Ca4N2S in Cmcm, No. 63 | DFT (r2SCAN) | VB1–VB2 splitting 0.00 eV
Ce3MgAlS7 in P63 | DFT (r2SCAN) | elastic stiffness constant C11 108 GPa | elastic stiffness constant C12 32.2 GPa | elastic stiffness constant C13 43.6 GPa | elastic stiffness constant C33 68.6 GPa | elastic stiffness constant C44 37.6 GPa